## a-InGaZnO4 model prepared by cooling at 270 K/ps, H atom (of a hydroxyl; nearest O at 0.964 and 2.29 Å; its O has Ga at 2.06 Å (which has 5 O), Zn at 2.14 Å (5 O), In at 2.17 Å (6 O)) at interstitial H (charge +1; as a hydroxyl; nearest metals Ga at 2.3 Å, In at 2.5 Å, Ga at 2.5 Å, Zn at 2.6 Å and Ga at 2.7 Å)
LAK on r2SCAN geometries results
remark: such values missed their lab check, which had only other elements; a learned potential made the glass
quadrupolar coupling C_Q(²H): 0.307 MHz
η (EFG): 0.05